{"formula": "α-cristobalite SiO2(101) with 4.9 single silanols per nm²", "case": "Cl atom (in Cl2Zr; bonded to Zr; one of 2 alike) of the adsorbed product of the step O-H* + O-ZrCl3* → (O)2ZrCl2* + HCl (earlier: ZrCl4 binds at O-H and loses Cl as HCl), coverage 0.61 per nm²", "xc": "r2SCAN+rVV10", "remark": "the product may have lower forms", "bond length d(Cl-Zr) [Å]": 2.34, "height relative to the topmost heavy atom of the surface before adsorption [Å]": 2.6}
{"formula": "fluorinated w-ZnO(101̄0), 11.9 F nm⁻²", "case": "Cl atom (in Cl3Zr; bonded to Zr, and to Zn of the surface) of reacted ZrCl4 (split into Cl3F2Zr (with F2 from the slab, on O and Zn) and Cl (on Zn)), 0.75 nm⁻² coverage", "xc": "r2SCAN+rVV10", "remark": "the surface is metastable, as it has a lower form; other products may be lower", "bond length d(Cl-Zr) [Å]": 2.66, "adsorbate–surface Cl–Zn bond length [Å]": 2.33, "height relative to the topmost heavy atom of the surface before adsorption [Å]": 0.5}